Q: What does r2SCAN ΔSCF on r2SCAN+rVV10 geometries give for a C atom (in CH3; bonded to 3 H, and to Si of the surface) of reacted GaMe3 (split into C2H6Ga (on Ge) and CH3 (on Si)) on buckled-dimer Si0.5Ge0.5(100)p(2×2) surface without adsorbates (at a coverage of 0.82/nm²) (remark: not checked against measurements; one random arrangement of the alloy; other products may be lower)?
A: The C 1s XPS chemical shift vs. gas-phase Ga(CH3)3 (C bonded to 3 H and Ga) is -0.77 eV, the initial-state term of the C 1s core-level shift versus C with 3 H and Ga neighbours in GaMe3 vapour is 1.05 eV and the relaxation part of the C 1s core-level binding-energy shift relative to C with 3 H and Ga neighbors in isolated gas-phase GaMe3 is -1.82 eV.